DFT results

crystal & space group & system & theory & result \\
\hline
Co1 Mn5 Ni1 & R3m & biaxially strained by -1% in the (0001) plane & HSE06 & computed energy gap 0.00 eV \\
Ni6 Ti7 & R-3m & biaxially strained by +1.5% in the (0001) plane & MEAM (force field) & cell volume per atom 14.0 A^3/atom \\
Bi4As3Se & Pm & - & PBEsol & cell volume per atom 27.0 A^3/atom \\
Mo1 Zn1 & I4/mmm & biaxially strained by -2% in the (100) plane & r2SCAN+rVV10 & N(E) within ~0.2 eV of EF 0.338 states/eV per atom; strain energy 13.40 meV/atom; average in-plane stress (tensile positive) -7.564 GPa \\